Computed values

- ScIn2 in Cmmm: DFT-r2SCAN net magnetic moment 0.00 μB/atom
- Ra2SrTe6 in No. 97: r2SCAN+rVV10 net magnetic moment 0.00 μB/atom
- PbTaO4 in C2/c: r2SCAN+rVV10 net magnetic moment 0.00 μB/atom
- BaCoO3 (barium cobaltate) in No. 57: r2SCAN+U net magnetic moment 0.00 μB/atom
- Na2VSiO5 in No. 129: DFT-r2SCAN (remark: the magnetic order is undecided) net magnetic moment 0.00 μB/atom
- Lu2O3 (lutetium(III) oxide) in No. 148: DFT-r2SCAN net magnetic moment 0.00 μB/atom
- LiAgPdI6 in No. 149: r2SCAN+rVV10 net magnetic moment 0.00 μB/atom
- CsPdPb in No. 129: DFT-r2SCAN net magnetic moment 0.00 μB/atom
- Ag5Cu3S4 in No. 12: r2SCANh net magnetic moment 0.00 μB/atom
- TaNiPt in No. 151: DFT-r2SCAN net magnetic moment 0.00 μB/atom
- RbNbS2 in P63/mmc: DFT-r2SCAN net magnetic moment 0.00 μB/atom
- BeAlBO4 in No. 24: DFT-r2SCAN net magnetic moment 0.00 μB/atom
- Ca3BeTiN4 in P-1: DFT-r2SCAN net magnetic moment 0.00 μB/atom
- CoMnMoO6 in No. 113: PBE+U net magnetic moment 0.67 μB/atom
- Li2AlRhS4 in No. 164: DFT-r2SCAN net magnetic moment 0.00 μB/atom
- Na2Ac2V3O10 in No. 107: r2SCAN+U (remark: the magnetic order is undecided) net magnetic moment 0.00 μB/atom